TiTaC2 (space group R-3m), Zr substituting for Ta, 1 in 8 by DFT (PBE) (remark: doubtful: it includes the strain energy of another functional's geometry) -> substitution energy -0.43 eV
triclinic Bi2MnSe2Te2 (space group P1, no. 1), S(Se) defect (next to 3 Bi), site fraction 1/8 by r²SCAN+rVV10 (remark: doubtful: it includes the strain energy of another functional's geometry) -> substitution energy -0.05 eV
orthorhombic AlHf2Zr (space group Pmm2, no. 25), Ta(Hf) defect (next to 4 Al, 6 Hf and 2 Zr), site fraction 1/16 by r2SCAN meta-GGA -> substitution energy 0.36 eV
monoclinic ordered Ta0.5Nb0.5Si2 (space group P2, no. 3), Hf(Nb) defect (site 1 of 2), site fraction 1/6 by PET-OMAD-S (machine-learned potential) -> substitution energy 0.24 eV
orthorhombic ordered In0.25Ga0.75As (space group Amm2, no. 38), Zn(In) defect, site fraction 1/4 by DFT-LDA (remark: doubtful: it includes the strain energy of another functional's geometry) -> substitution energy 0.28 eV
Al3BSb2As2 (space group Pmm2), Si substituting for B, 1 in 4 by DFT (PBE) (remark: doubtful) -> substitution energy -1.24 eV
rhombohedral InO4ScZn (space group R3m, no. 160), Ga(Zn) defect, site fraction 1/4 by PET-OMat-S+D3(BJ) (machine-learned potential) -> substitution energy -0.33 eV
NbSiC2 (space group P63mc), Sc substituting for Nb, 1 in 8 by PET-OMat-S (machine-learned potential) -> substitution energy -0.65 eV
trigonal NbReSi (space group P31m, no. 157), Ge(Si) defect (6-fold site), site fraction 1/9 by DFT (PBE) -> substitution energy 1.09 eV
monoclinic HfMgO7Si2 (space group C2, no. 5), B(Si) defect, site fraction 1/6 by DFT (PBE) -> substitution energy 3.92 eV
trigonal ordered Sn0.25Ge0.375Si0.375 (space group P3m1, no. 156), In(Ge) defect (site 3 of 3), site fraction 1/12 by r²SCAN+D3(BJ) (remark: doubtful: it includes the strain energy of another functional's geometry) -> substitution energy 0.71 eV
6H-silicon carbide, In(Si) defect (site 1 of 3), site fraction 1/24 by SCAN (remark: doubtful: it includes the strain energy of another functional's geometry) -> substitution energy 4.42 eV
InGa3Te2Se2 (space group P3m1), Pb substituting for Ga (next to 1 Ga and 3 Te), 1 in 12 by PBE+D3(BJ) -> substitution energy 1.36 eV
InGa3PAs3 (space group Pm), Te substituting for As (next to 2 Ga and 2 In), 1 in 12 by MACE-MPA-0 (machine-learned potential) -> substitution energy 0.13 eV
rhombohedral Co3IrSi4 (space group R3, no. 146), Fe(Ir) defect, site fraction 1/4 by r2SCAN meta-GGA -> substitution energy 0.66 eV
CuAl2-type RhZr2, Au(Rh) defect, site fraction 1/8 by r2SCAN meta-GGA -> substitution energy 0.44 eV